First-principles data

crystal & system & theory & remark & result \\
\hline
the reaction MoO2Br2* → MoOBr2* + O* on Mo(110) precovered with 3.6 Br per nm² & 1.12 nm² cell & harmonic transition-state theory on optB88-vdW//rev-vdW-DF2 & the same calculation in rev-vdW-DF2 missed its lab check on clean surfaces' barriers; the layer rearranges into a higher form than its reference, and a lower one may exist; it may split as it lands; may be too fast, as any rise to the separated fragments isn't counted & log10 k$_{f}$(200 °C) in s⁻¹ 6.1; log10 k$_{f}$(300 °C) in s⁻¹ 7.3; log10 k$_{f}$(400 °C) in s⁻¹ 8.1 \\
decomposition of adsorbed star-like C4 to adsorbed CCC and an adsorbed C atom over Ru(10$\bar{1}$5) & star-C4: three bare carbon atoms around a fourth & harmonic transition-state theory on optB88-vdW//rev-vdW-DF2 & the same calculation in rev-vdW-DF2 missed its lab check on barriers & log10 k$_{f}$(200 °C) in s⁻¹ 8.6; log10 k$_{f}$(300 °C) in s⁻¹ 9.5; log10 k$_{f}$(400 °C) in s⁻¹ 10.0; log10 of the reverse rate constant in s⁻¹ at 300 °C, per site at unit coverages -1.1 \\